First-principles data

A lithium–calcium defect pair (Li_{i}–Ca_{Hf}) in monoclinic HfO2 (charge 0, spin 1/2, about C1 symmetry, nucleus: Hf with 7 O at 2.04 to 2.24 Å, 3.43 Å from the atom with the most spin) was studied in hybrid DFT (HSE06) (remark: this charge is never the stable one; the isotropic part lacks core polarization), where its isotropic component of the ¹⁷⁷Hf hyperfine tensor equals -9.04 MHz and its ¹⁷⁷Hf dipolar HFC A_dip (A∥ = A_iso + 2A_dip) equals 0.38 MHz.

Within PBEsol on HSE06 geometries, La on Zr's site next to La on Zr's site in HfZrO4 in Pc (polar orthorhombic phase, Hf and Zr in alternate (001) planes, charge -1, spin 1/2, about C1 symmetry, nucleus: Hf with 7 O at 2.00 to 2.36 Å, 2.08 Å from the atom with the most spin) (remark: this charge is never the stable one; the isotropic part lacks core polarization) is found to have an isotropic component of the ¹⁷⁷Hf hyperfine tensor of -15.6 MHz and a ¹⁷⁷Hf dipolar HFC A_dip (A∥ = A_iso + 2A_dip) of -0.67 MHz.